Calculated properties

TASK run on single O vacancy in the near-interface region of an amorphous SiO2/(-201)-oriented β-Ga2O3 structure, 5.7 Å into the amorphous SiO2 from interface 1, at a site bonded to 2 Si (remark: one site in one model; not converged with the cell's size; the same calculation in HSE06 missed its lab check) finished: transition level above valence band of β-Ga2O3 (+2/0) = 1.21 eV
HISS run on single O vacancy in the near-interface region of an amorphous Al2O3/(-201)-oriented β-Ga2O3 structure, 5.0 Å into the amorphous Al2O3 from interface 1 (remark: one site in one model; one charge is only metastable; a lower structure may be missing; the same calculation in HSE06 missed its lab check) finished: transition level above valence band of β-Ga2O3 (+2/+1) = 5.72 eV